Simulation summary

alpha-AlF3 in R-3c, interstitial Ni by DFT-r2SCAN (remark: a lower state may be missing) -> Ni local moment for q = -1 (PAW sphere) 0.95 μ_B